DFT results

When AlB4N3Sb2 (Cm) is calculated with PBEsol, the volume is 13.3 Å^3/atom.
When La2Cu2Ag (P4/mbm) is calculated with PBE+D3, the lowest Γ-point phonon frequency excluding acoustic modes (imaginary reported as negative) is 35.63 cm-1.